mercury beryllium selenide (Hg4BeSe5) (space group I-4), substitutional Br on the Se site, site 2c at 0 0.5 0.25, in the growth that favours it most
functional: r2SCAN+rVV10 with HSE06 band edges
defect formation energy at mid-gap: -0.18 eV

strontium indate (space group Pnma), substitutional F on the O site, site 4c at 0.48 0.25 0.28, in the growth that favours it most
functional: r2SCAN with HSE06 band edges
remark: further charges may be stable
defect formation energy at mid-gap: -0.43 eV

LiNbCl6 (space group R-3), Li vacancy, in the growth that favours it most
functional: r2SCAN+rVV10 with HSE06 band edges
remark: The perfect crystal gains by a distortion that a defect or a carrier set off in another calculation, so it is probably unstable at 0 K, and these numbers are for the undistorted form
defect formation energy at mid-gap: 0.79 eV

arsenic monosulfide (space group Pbcn), substitutional O on the S site, site 8d at 0.11 0.39 0.54, in the growth that favours it most
functional: r2SCAN+rVV10 with HSE06 band edges
defect formation energy at mid-gap: 0.34 eV